Calculated properties

r2SCAN meta-GGA predicts that BaRh2Sn (R-3m) (-0.75% uniaxial strain along [0001]) (remark: without LO-TO splitting) has a highest phonon wavenumber at q = 0 (without LO–TO splitting) of 210 cm-1.

DFT (PBEsol) gives BiAsO4 (I41/a) (remark: without LO-TO splitting) a highest phonon wavenumber at q = 0 (without LO–TO splitting) of 777 cm-1.

DFT (PBEsol) gives Fe1 Ga1 Rh1 Zr1 (F-43m, no. 216) ((001) in-plane biaxial strain of +1.5%, no out-of-plane cell relaxation) (remark: without LO-TO splitting) a highest phonon wavenumber at q = 0 (without LO–TO splitting) of 218 cm-1.

PET-MAD-S 1.6 (machine-learned potential) gives Lu1 P1 Se1 Zr1 (R3m, no. 160) (remark: without LO-TO splitting) a highest phonon wavenumber at q = 0 (without LO–TO splitting) of 354 cm-1.

SevenNet-l3i5 (machine-learned potential) gives Cl1 O2 Pb1 Y1 (I4mm, no. 107) (remark: without LO-TO splitting) a highest phonon wavenumber at q = 0 (without LO–TO splitting) of 478 cm-1.

rVV10 gives Hf2 S1 Se5 Zr1 (P3m1, no. 156) ([11-20] axis strained uniaxially by -1%) (remark: without LO-TO splitting) a highest phonon wavenumber at q = 0 (without LO–TO splitting) of 303 cm-1.

r2SCAN+D3(BJ) gives As1 F3 (Pna2₁, no. 33) (pressure: 4.5 GPa) (remark: without LO-TO splitting) a highest phonon wavenumber at q = 0 (without LO–TO splitting) of 707 cm-1.

SevenNet-l3i5 (machine-learned potential) predicts that NbZrN (P4/nmm) (remark: without LO-TO splitting) has a highest phonon wavenumber at q = 0 (without LO–TO splitting) of 534 cm-1.